DFT results

CuTaS3 (space group Pnma), (001) surface, ending in 2 S over Ta, from the bulk band edges by r²SCAN -> valence band maximum below the vacuum level 5.8 eV
Sc2SbSe(101) surface (space group Pnma, #62), terminated by Se over Sc by r²SCAN -> vacuum work function 4.0 eV